DFT results

## isolated Ir adatom on Cu(111) under 3% biaxial compressive strain
r2SCAN+rVV10 results
remark: not checked against measurements
hopping diffusion barrier in the easiest direction: 0.099 eV